Simulation summary

With r²SCAN, we obtain for Hf on C's site in 4H-SiC [P63mc] (4H polytype, hexagonal (h) C site, charge +2, Hf relaxed off the site, like an interstitial beside a vacancy) an on-site spring constant k_min of hafnium in the most compliant direction of 24.6 eV/Å², an intermediate principal on-site spring constant k_mid of hafnium of 35.0 eV/Å² and a largest eigenvalue of the on-site force-constant matrix of Hf of 39.9 eV/Å².